{"formula": "sapphire (aluminum(III) oxide)", "case": "W atom occupying an Al lattice site, total magnetic moment 1 μB for q = +2 and 2 μB for q = +1", "xc": "DFT (r2SCAN)", "remark": "a lower state was found; such values missed their lab check", "emission FWHM at 0 K for electron capture in charge state +2 [eV]": 0.74, "FWHM at 0 K of the luminescence from hole capture by a centre of charge +1 [eV]": 0.69}
{"formula": "tantalum heminitride", "sg": "P-31m", "case": "He_{i} migration, along the easiest direction in the (001) plane, He gas at 1 bar, solution kept dilute, compounds not allowed to form", "xc": "r²SCAN + harmonic transition-state theory", "remark": "not checked against measurements; reaching this path from the most stable site may cost more", "log10 permeability in atoms/(m·s) at 100 °C": -52.5, "log10 permeability in atoms/(m·s) at 400 °C": -21.9, "log10 permeability in atoms/(m·s) at 800 °C": -7.8}
{"formula": "gaseous MgCl(NEt2)", "case": "name: chloro(diethylamido)magnesium", "xc": "binary-encounter-Bethe (BEB) theory on G0W0 levels//ωB97X-D3(BJ)", "remark": "not checked against measurements", "electron-impact ionization rate constant (Maxwellian EEDF, T_e = 2 eV) [m³/s]": 7.1e-16, "electron-impact ionization rate constant (Maxwellian EEDF, T_e = 3 eV) [m³/s]": 5e-15, "electron-impact ionization rate constant (Maxwellian EEDF, T_e = 5 eV) [m³/s]": 3e-14, "electron-impact ionization rate constant (Maxwellian EEDF, T_e = 10 eV) [m³/s]": 1.5e-13}
{"formula": "transition state for the gas-phase protolysis reaction SiCl4 + CH3SH → SiCl3SCH3 + HCl", "case": "S = 0 pathway", "xc": "ωB97X-D3(BJ)", "magnitude of the imaginary wavenumber [1/cm]": 598, "Hirshfeld fragment charge (first reactant) [e]": -0.31}
{"formula": "bare Al(111)", "case": "band of the antisymmetric C-H stretch of CH3 bonded to Si (4 modes per cell) at the reacting site after the step SiMe3* → SiMe2* + Me* (earlier: SiMe3(NMe2) dissociates at its bond to NMe2), 1.1 nm² cell", "xc": "DFT-PBEsol", "remark": "such values missed their lab check in r2SCAN+rVV10; the product may have lower forms", "intensity-weighted average harmonic wavenumber [1/cm]": 3015}
{"formula": "wurtzite aluminium nitride", "sg": "P63mc", "case": "O atom occupying a N lattice site paired with a Ti atom occupying an Al lattice site, charge -1, spin 3/2, about C1 symmetry, nucleus: Al with 3 N at 1.90 to 1.95 Å and 1 O at 1.91 Å, 2.85 Å from the atom with the most spin", "xc": "r²SCAN on HSE06 geometries", "remark": "the isotropic part lacks core polarization", "²⁷Al isotropic hyperfine coupling constant [MHz]": 40.2, "²⁷Al dipolar hyperfine coupling b (A_∥ = a_iso + 2b) [MHz]": 5.41}
{"formula": "diamond cubic Si", "sg": "Fd-3m", "case": "Au on Si's site next to Sn on Si's site, charge 0, spin 1/2, about Cs symmetry, nucleus: Si with 4 Si at 2.36 Å, 3.82 Å from the atom with the most spin, mean of 2 alike", "xc": "hybrid DFT (HSE06)", "remark": "the isotropic part lacks core polarization", "isotropic HFCC of ²⁹Si [MHz]": -21.4, "anisotropic HF interaction constant b for ²⁹Si (defined by A∥ = a + 2b) [MHz]": -4.26}
{"formula": "ZB gallium monoarsenide", "case": "interstitial C, total magnetic moment 2 μB for q = 0 and 1 μB for q = -1", "xc": "HISS", "remark": "the spin is unsure", "configuration coordinate displacement ΔQ for the 0/-1 transition [amu^½ Å]": 6.13, "ΔR_max between charge states 0 and -1 [Å]": 0.62}